First-principles data

r²SCAN gives the (001) AgBiCu₂F₈ surface (space group I422) (terminated by half a plane of Cu over 4 F) an outer atoms move out from slab middle (Cu) of -0.99 Å.
r²SCAN gives the (10-1) surface of AgP2 (space group P21/c) (ending in P over P and Ag) an outer atoms move out from slab middle (P) of 0.13 Å.
r²SCAN+rVV10 predicts that the (241) CsCdAuS₂ surface (space group Cmme) (terminated by S over Cs) has an outer atoms move out from slab middle (S) of -0.16 Å.
r²SCAN gives the (110) SrZnTeO₅ surface (space group C2/c) (terminated by SrO over Zn) an outer atoms move out from slab middle (Sr) of -0.11 Å and an outer atoms move out from slab middle (O) of -0.04 Å.
r²SCAN gives the (110) rock-salt ScP surface (space group Fm3̄m) (terminated by ScP over ScP) an outer atoms move out from slab middle (Sc) of -0.20 Å and an outer atoms move out from slab middle (P) of 0.09 Å.
r²SCAN+U gives the (100) beta-CaCr₂O₄ surface (terminated by Ca over O) an outer atoms move out from slab middle (Ca) of -0.25 Å.
r²SCAN gives the (112̄0) Ir₃Se₈ surface (space group R3̄) (terminated by half a plane of IrSe₂ over Se) an outer atoms move out from slab middle (Se) of -0.08 Å and an outer atoms move out from slab middle (Ir) of -0.48 Å.
r²SCAN+rVV10 gives the (001) surface of C4H6DyFO6 (space group C2/m) (ending in half a plane of F over 2 H) an outer atoms move out from slab middle (F) of 0.06 Å.